Calculated properties

When the (011) face of GaAu in Pnma, No. 62 is calculated with RPBE, the DFT (RPBE) adsorption energy for H* is 0.17 eV. When the (100) surface of antiperovskite Ti3InC in Pm-3m is calculated with RPBE, the DFT (RPBE) adsorption energy for H* is -0.68 eV, the energy of adsorption of OH (GGA-RPBE) is -1.782 eV and the RPBE ΔΔE_ads (H − OH) is 1.10 eV.